crystal & symmetry & theory & lowest q = 0 optical phonon frequency ν$_{opt}$ (minus sign if imaginary) [cm^-1] \\
\hline
CdAl2O4 & P-42m & MACE-MPA-0 (machine-learned potential) & 114.0 \\
tetragonal KTl$_{2}$TaSe$_{4}$ & #121 & PBEsol & 25.92 \\
TiScO3 & Pm-3m & PET-OMat-S (machine-learned potential) & -210.5 \\
cubic Co$_{5}$O$_{8}$ & #216 & PET-OMat-S (machine-learned potential) & 198.5 \\
monoclinic Ti$_{2}$CoAl$_{5}$ & #12 & PBEsol & -102.5 \\
monoclinic Cu$_{2}$MnSiS$_{3}$Se & #8 & PBEsol & 58.93 \\
HfPdCdAl & F-43m & PBEsol & 93.70 \\
monoclinic Sr$_{4}$Ni$_{3}$PtIn$_{4}$ & #6 & MACE-MPA-0 (machine-learned potential) & 52.19 \\